crystal & case & method & remark & In 1s XPS binding energy shift (initial-state approximation) referenced to the mean of all In sites in the defect-free film [eV] & initial-state chemical shift of the In 1s XPS binding energy from the same atom's defect-free value [eV] \\
\hline
a-In₂O₃ & In atom (bonded to 6 O; 2.82 Å from the defect) at interstitial H (charge +1; as a hydroxyl; nearest metals In at 2.6 Å, In at 2.7 Å, In at 2.8 Å, In at 2.9 Å and In at 2.9 Å) & r2SCAN & not checked against measurements; a learned potential made the glass; without the cell's charged background, about 0.2 eV higher per unit of positive charge; with the core hole its sign may differ & 0.13 & 0.07 \\
amorphous In-Ga-O with In:Ga = 3:1 & In atom (bonded to 6 O; to 5 O without the defect; 3.92 Å from the defect) at an O vacancy holding two H (charge +2; as one H on metal and a hydroxyl; the missing O was bonded to 4 In; nearest metals In at 2.2 Å, In at 2.2 Å, In at 2.2 Å, In at 2.7 Å and In at 3.8 Å) & r2SCAN & not checked against measurements; a learned potential made the glass; without the cell's charged background, about 0.2 eV higher per unit of positive charge; with the core hole its sign may differ & 0.26 & 0.03 \\
amorphous multicomponent oxide with In, Ga and Zn cations in a mole ratio of 5:1:6 & In atom (bonded to 6 O; 3.83 Å from the defect) at interstitial H (charge -1; as H on metal; nearest metals Zn at 1.7 Å, In at 1.9 Å, Zn at 2.2 Å, Zn at 3.3 Å and In at 3.5 Å) & r2SCAN & not checked against measurements; a learned potential made the glass; usually not the lowest form at this charge; without the cell's charged background, about 0.2 eV higher per unit of positive charge; with the core hole its sign may differ & -0.08 & -0.10 \\
amorphous In-Zn oxide (In:Zn = 2:1) & In atom (bonded to 6 O; 2.48 Å from the defect) at interstitial H (charge -1; as a hydroxyl; nearest metals In at 2.5 Å, Zn at 2.5 Å, In at 2.6 Å, In at 2.7 Å and In at 3.0 Å) & r2SCAN & not checked against measurements; a learned potential made the glass; it may ionize in a larger cell; metals trap two of the electrons, and in HSE06 such forms are almost never as stable as charge +1; without the cell's charged background, about 0.2 eV higher per unit of positive charge; with the core hole its sign may differ & -0.03 & -0.20 \\
amorphous multicomponent oxide with In, Ga and Zn cations in a mole ratio of 2:1:3 & In atom (bonded to 5 O; to 6 O without the defect; 2.16 Å from the defect) at an O vacancy (charge +2; the missing O was bonded to 3 In and 1 Zn; nearest metals Zn at 2.1 Å, In at 2.2 Å, In at 2.4 Å, In at 2.6 Å and In at 3.5 Å) & r2SCAN & not checked against measurements; a learned potential made the glass; includes a lasting rearrangement of the glass; without the cell's charged background, about 0.2 eV higher per unit of positive charge; with the core hole its sign may differ & 0.07 & 0.41 \\
amorphous In-Ga-Zn oxide (In:Ga:Zn = 4:1:1) & In atom (bonded to 5 O; 3.14 Å from the defect) at an O vacancy with one H 2.5 Å away (charge -1; as H on metal; the missing O was bonded to 4 In; the metals nearest to the vacant site are In at 1.9 Å, In at 2.0 Å, In at 2.0 Å, In at 2.4 Å and In at 3.7 Å) & r2SCAN & not checked against measurements; a learned potential made the glass; the structure isn't a minimum in HSE06; it may ionize in a larger cell; metals trap two of the electrons, and in HSE06 such forms are almost never as stable as charge +1; includes a lasting rearrangement of the glass; without the cell's charged background, about 0.2 eV higher per unit of positive charge; with the core hole its sign may differ & 0.48 & -0.05 \\
amorphous multicomponent oxide with In, Ga and Zn cations in a mole ratio of 1:2:1 & In atom (bonded to 5 O; 3.32 Å from the defect) at an O vacancy (charge +2; the missing O was bonded to 2 In, 1 Ga and 1 Zn; nearest metals In at 2.3 Å, In at 2.5 Å, Ga at 2.5 Å, Zn at 2.5 Å and In at 3.3 Å) & r2SCAN & not checked against measurements; a learned potential made the glass; without the cell's charged background, about 0.2 eV higher per unit of positive charge; with the core hole its sign may differ & 0.42 & 0.28 \\
amorphous multicomponent oxide with In, Ga and Zn cations in a mole ratio of 3:2:1 & In atom (with a share of the trapped electrons; neighbours O at 2.14, 2.15, 2.18, 2.24 and 2.39 Å; nearest metal In at 3.11 Å; 1.97 Å from the defect) at an O vacancy with one H 2.8 Å away (charge -1; as H on metal; the missing O was bonded to 4 In; the metals nearest to the vacant site are In at 1.7 Å, In at 2.0 Å, In at 2.2 Å, In at 2.4 Å and Ga at 3.4 Å) & r2SCAN & not checked against measurements; a learned potential made the glass; it may ionize in a larger cell; metals trap two of the electrons, and in HSE06 such forms are almost never as stable as charge +1; without the cell's charged background, about 0.2 eV higher per unit of positive charge; with the core hole its sign may differ & 0.17 & 0.15 \\
amorphous In-Ga oxide (In:Ga = 2:1) & In atom (bonded to 7 O; 2.85 Å from the defect) at interstitial H (charge +1; as a hydroxyl; nearest metals In at 2.5 Å, In at 2.5 Å, In at 2.6 Å, In at 2.9 Å and Ga at 3.0 Å) & r2SCAN & not checked against measurements; a learned potential made the glass; without the cell's charged background, about 0.2 eV higher per unit of positive charge; with the core hole its sign may differ & 0.17 & 0.14 \\
amorphous In-Zn-O with In:Zn = 1:1 & In atom (bonded to 5 O; to 6 O without the defect; 2.81 Å from the defect) at an O vacancy (charge +2; the missing O was bonded to 2 In and 2 Zn; nearest metals Zn at 2.1 Å, Zn at 2.2 Å, In at 2.3 Å, In at 2.8 Å and In at 3.3 Å) & r2SCAN & not checked against measurements; a learned potential made the glass; without the cell's charged background, about 0.2 eV higher per unit of positive charge; with the core hole its sign may differ & 0.04 & 0.45 \\
amorphous In-Ga-O with In:Ga = 1:1 & In atom (with a share of the trapped electrons; neighbours O at 2.11, 2.15, 2.15, 2.26 and 2.47 Å; nearest metal Ga at 3.06 Å; 2.13 Å from the defect) at an O vacancy (charge 0; the missing O was bonded to 3 In and 1 Ga; nearest metals Ga at 1.6 Å, In at 2.1 Å, In at 2.3 Å, In at 2.6 Å and In at 3.2 Å) & r2SCAN & not checked against measurements; a learned potential made the glass; with the core hole its sign may differ & 0.23 & 0.12 \\
amorphous multicomponent oxide with In, Ga and Zn cations in a mole ratio of 10:1:1 & In atom (bonded to 5 O and 1 H; to 5 O without the defect; 2.02 Å from the defect) at two interstitial H from a split H2 (charge 0; as one H on metal and a hydroxyl; the metals nearest to either H are In at 1.9 Å, In at 2.0 Å, In at 2.5 Å, In at 2.6 Å and In at 2.7 Å) & r2SCAN & not checked against measurements; a learned potential made the glass; with the core hole its sign may differ & -0.01 & 0.02 \\